{"compound": "Na2HgSiTe4", "space_group": "I-42m", "method": "HSE", "calculated E_g [eV]": 0.85}
{"compound": "monoclinic CsBi₅S₈", "space_group": "C2/m", "method": "HSE", "calculated E_g [eV]": 1.59}
{"compound": "B2 ScCd", "method": "r2SCAN+rVV10", "calculated E_g [eV]": 0.00}
{"compound": "wurtzite GeSi", "experimental value": "Si0.5Ge0.5 (alloy, amorphous): optical gap 1.43 eV (film, hydrogenated a-Si,Ge:H, about 50 at.% Ge, magnetron sputtered, Tauc plot)", "method": "HSE", "calculated E_g [eV]": 0.97}